Bi5SbTe9 (P3m1, trigonal), zirconium on the bismuth site (site 4 of 5), 1 out of 15
functional: HSE06+D3(BJ)
remark: doubtful: it includes the strain energy of another functional's geometry
substitution energy: -1.26 eV